- ScTi2Ru in Immm, No. 71: r2SCAN λ at the reflectance dip 420 nm, reflectivity at the bottom of the spectral dip 48 %
- YCuIn in P63/mmc, No. 194: r2SCAN λ at the reflectance dip 460 nm, reflectivity at the bottom of the spectral dip 29 %
- AcPdSi3 in I4mm, No. 107: r2SCAN λ at the reflectance dip 630 nm, reflectivity at the bottom of the spectral dip 52 %
- Ba3Ag2Ga2 in C2/m, No. 12: r2SCAN λ at the reflectance dip 440 nm, reflectivity at the bottom of the spectral dip 38 %
- PuRu3B2 in P6/mmm, No. 191: r2SCAN λ at the reflectance dip 420 nm, reflectivity at the bottom of the spectral dip 44 %
- TiNiZnIn in F-43m, No. 216: r2SCAN λ at the reflectance dip 610 nm, reflectivity at the bottom of the spectral dip 41 %
- Ca3AuN in Pm-3m: r2SCAN λ at the reflectance dip 580 nm, reflectivity at the bottom of the spectral dip 10 %
- Y3IrPtAgIn3 in P-6, No. 174: r2SCAN λ at the reflectance dip 390 nm, reflectivity at the bottom of the spectral dip 47 %
- Ca6PtAu5 in Cmmm: r2SCAN λ at the reflectance dip 630 nm, reflectivity at the bottom of the spectral dip 46 %
- ScAuSi in P-62m, No. 189: r2SCAN λ at the reflectance dip 450 nm, reflectivity at the bottom of the spectral dip 46 %
- fluorite-type PtGa2 in Fm-3m: r2SCAN λ at the reflectance dip 420 nm, reflectivity at the bottom of the spectral dip 31 %
- Mg2NiGe in P63/mmc, No. 194: r2SCAN λ at the reflectance dip 490 nm, reflectivity at the bottom of the spectral dip 49 %